Computed values

Crystal  Symmetry  Method  EFG tensor eigenvalue V_zz for Co [×10²¹ V/m²]  Co quadrupolar asymmetry parameter η_Q  Magnitude of e²qQ/h at the Co site [MHz]  Highest nuclear quadrupole resonance frequency of cobalt [MHz]  EFG tensor eigenvalue V_zz for Rh [×10²¹ V/m²]  Rh quadrupolar asymmetry parameter η_Q
Sr3CoRhO6  C2/c  r2SCAN+U  -3.93  0.28  39.9  8.49  -17.8  0.37